{"compound": "Hf5N4", "space_group": "R-3m", "system": "Zr substituting for Hf (site 1 of 3), 1 in 20", "method": "PET-OMAD-S (machine-learned potential)", "ΔE_sub [eV]": -0.11}
{"compound": "monoclinic Ga8TeSe3S4", "space_group": "Pm", "system": "P_S (site 1 of 4), 1 in 8", "method": "rVV10", "ΔE_sub [eV]": 1.51}
{"compound": "CaZrP2", "space_group": "R-3m", "system": "Ti substituting for Zr, 1 in 7", "method": "PBEsol", "ΔE_sub [eV]": 0.91}
{"compound": "trigonal Zr6CuTe2", "space_group": "P31m", "system": "Cl_Te, 1 in 12", "method": "r²SCAN+SOC", "remark": "doubtful: it includes the strain energy of another functional's geometry", "ΔE_sub [eV]": 1.46}